Calculations on the (110) surface plane of ordered Hf0.8Zr0.2C in I4/mmm (9.2 Å thick film) with HSE06 hybrid DFT yield a work function of 4.12 eV.
With DFT (PBEsol), we obtain for the (11-20) surface plane of Ti6GaC in R-3 (11.6 Å thick film) a work function of 3.63 eV.
Calculations on the (110) surface of Fe4Ir in I4/m (9.1 Å film) with DFT (PBEsol) yield a work function of 4.08 eV.
Calculations on the (110) surface of La5RuSe4 in I4/m (13.4 Å film) with rMS-RPBEl yield a work function of 2.47 eV.
With HSE06 hybrid DFT, we obtain for the (110) surface plane of ZnAl3 in P4/mmm (6.0 Å thick film) a work function of 4.55 eV.
With DFT (PBEsol), we obtain for the (110) surface of Pt4PdNi5 in P4/mmm (7.6 Å film) a work function of 5.33 eV.
With r2SCAN meta-GGA, we obtain for the (11-20) surface plane of Ti4SiC2S in P-6m2 (7.7 Å thick film) a work function of 3.50 eV.
Calculations on the (110) surface plane of LaY2Cu in P4/mmm (9.9 Å thick film) with vdW-DF-C09 yield a work function of 2.31 eV.
With rMS-RPBEl, we obtain for the (110) surface plane of AuCd-type MoPt (7.0 Å thick film) a work function of 4.45 eV.
Calculations on the (11-20) surface plane of Au3Zn in P-6m2 (5.8 Å thick film) with r2SCAN meta-GGA yield a work function of 4.77 eV.
Calculations on the (101) surface plane of Ag4Al3 in I4/mmm (8.5 Å thick film) with DFT (PBEsol) yield a work function of 4.25 eV.
With BEEF-vdW, we obtain for the (110) surface plane of Ba2Mg3Pt2 in C2/m (12.0 Å thick film) a work function of 2.72 eV.
Calculations on a (100)-oriented slab of NbPd (thickness t ≈ 9 Å (ordered-cell indices), V substitution at the outermost Nb sites) with HSEsol (remark: doubtful) yield a work function of 4.03 eV.
With DFT (PBEsol), we obtain for the (100) surface plane of nickel disulphide (NiS2) in Pnnm (4.5 Å thick film) a work function of 4.97 eV.
With r2SCAN meta-GGA, we obtain for a (100)-oriented slab of Hf3Al2 (~11 Å thick, outermost Al replaced by Sn) a work function of 3.96 eV.
With HSE06 hybrid DFT, we obtain for a (100)-oriented slab of Ta2WTiC4 (~9 Å thick, outermost Ti replaced by Hf) a work function of 3.40 eV.
Calculations on the (001) surface of HfTiGe in I4/mmm (22.1 Å film) with optPBE-vdW yield a work function of 3.56 eV.
With HSE06 hybrid DFT, we obtain for the (100) surface of Pd8Cu2In in C2/m (13.2 Å film) a work function of 4.76 eV.
With DFT (PBEsol), we obtain for the (110) surface of Co5Pd in P4/mmm (5.4 Å film) a work function of 4.91 eV.
With r²SCAN+SOC, we obtain for the (110) surface plane of TaWSi4 in P4/mmm (11.4 Å thick film) a work function of 4.21 eV.
Calculations on the (100) surface plane of lanthanum monogermanide (LaGe) in Cmcm (9.1 Å thick film) with DFT (PBEsol) yield a work function of 3.32 eV.
With TASK, we obtain for the (100) surface of BaAuAgGe2 in I-4m2 (4.6 Å film) a work function of 2.62 eV.
Calculations on a nanosheet of Lu2SnCl2 in P-3m1 (thickness of 2 layers) with GAM yield a work function of 3.60 eV.
Calculations on the (100) surface of Sr3Al2SnGe in Imm2 (8.7 Å film) with r2SCAN meta-GGA yield a work function of 3.32 eV.
With HSE06 hybrid DFT, we obtain for the (11-20) surface plane of AuCu5Sn6 in P-31m (10.8 Å thick film) a work function of 4.42 eV.
Calculations on the (001) surface plane of Ag7Al3 in P-1 (14.0 Å thick film) with DFT (PBEsol) yield a work function of 4.24 eV.
Calculations on the (100) surface plane of AuSn in Pnma (4.3 Å thick film) with DFT-LDA (remark: doubtful) yield a work function of 4.59 eV.
With N12, we obtain for the (001) surface plane of ZrAuGa in Pnma (11.8 Å thick film) a work function of 3.67 eV.
With HSE06 hybrid DFT, we obtain for the (001) surface of Au2Ag in I4/mmm (12.3 Å film) (remark: doubtful) a work function of 4.88 eV.
With r2SCAN meta-GGA, we obtain for the (110) surface plane of Ag2CuAl in P4mm (6.4 Å thick film) a work function of 4.38 eV.
With DFT-LDA, we obtain for the (100) surface of Zr2Ge in P4/nmm (9.8 Å film) a work function of 3.81 eV.
With DFT (PBEsol), we obtain for the (0001) surface plane of palladium (Pd) in R-3m (13.6 Å thick film) a work function of 5.39 eV. Experiment gives Pd (phase not stated) a work function of 5.19 eV (electrocatalyst sample, UPS).